formula; space group; system; method; formation enthalpy [eV/atom]; observed
Hf5Rh2In4; Pbam; -; r2SCAN; -0.56; -
FeReO5; C2/c, no. 15; -; r2SCAN+U; -1.67; -
NbXeIBr4; P-1, no. 2; no spin; r2SCAN+rVV10; -0.79; -
HgMoO4; I41/a; -; HSEsol; -1.41; -
CuReO4; C2/c, no. 15; -; r2SCAN+rVV10; -1.43; -
BaMgZnBi2; Pnma, no. 62; -; r2SCAN+D3; -0.60; -
Ag3CuF6; P21/c; -; r2SCAN+rVV10; -1.46; -
PbBO3; R-3; -; r2SCAN; -1.87; -
epsilon-NbN; P63/mmc; -; PBE; -0.94; NbN (phase not stated): formation enthalpy -235.1 kJ/mol (298 K)
AcBiFe2O6; R3, no. 146; -; r2SCAN+rVV10; -2.20; -
Co2Ga2Se2S3; C2; -; r2SCAN; -0.62; -
Li2La2Si3; Cmcm, no. 63; -; r2SCAN; -0.69; -
MgPd2; Immm; -; r2SCAN; -0.52; -
HfCuSi; Pnma, no. 62; -; PBE; -0.60; -
Cr2SiO4; C2/c; -; r2SCAN+U; -2.18; -
LuSbO4; P21/c; -; r2SCAN; -2.60; -
Gd2Cl3; C2/m, no. 12; -; r2SCAN; -2.13; -
(S2Cl2)(POCl3); P1, no. 1; -; r2SCAN+D4; -0.80; -
Co2(OH)3Br; R-3m, no. 166; -; PBE; -0.78; -
V5ReN4; P-6m2, no. 187; -; r2SCAN; -1.06; -
LuRh4B4; P42/nmc, no. 137; -; r2SCAN; -0.62; -
Lu2NiMnO6; P21/c, no. 14; -; PBE+U; -2.70; -
HfTa2Rh4Al; P4/mmm, no. 123; -; PBE; -0.74; -
TaRh6B3; P63mc, no. 186; -; r2SCAN; -0.48; -